First-principles data

Mn diffusion along the Σ27 (115)[1-10] symmetric tilt grain boundary in fcc Cu
functional: RPBE
remark: the same calculation in r2SCAN missed its lab check
migration energy of the Mn–vacancy pair on Cu sites along [1$\bar{1}$0]: 0.60 eV
migration energy of the Mn–vacancy pair on Cu sites along [55$\bar{2}$]: 0.80 eV
energy barrier for Mn interstitial or interstitialcy migration along [1$\bar{1}$0]: 0.59 eV

Mn diffusion along the coincidence interface of Cu(001) with TiN(001), matched at 13:9 surface cells, rotated by 33.7°, TiN strained by 1.5% and 1.5%
functional: r²SCAN
remark: this method missed its lab check; an idealized interface; may depend on the cell's width
migration energy of the Mn–vacancy pair on Cu sites along [110]: 1.25 eV
migration energy of the Mn–vacancy pair on Cu sites along [$\bar{1}$10]: 1.25 eV
energy barrier for Mn interstitial or interstitialcy migration along [110]: 1.58 eV
energy barrier for Mn interstitial or interstitialcy migration along [$\bar{1}$10]: 1.58 eV